Calculations on a neutral Vac_Ti center in orthorhombic TiPdSi2 (Pmc21) (32-atom cell) with optB88-vdW yield a density of states within about 0.4 eV of the Fermi level of 0.458 states/eV per atom.

Calculations on Li3Cd (Fm-3m) with PBE+D3 yield a calculated band gap of 0.00 eV.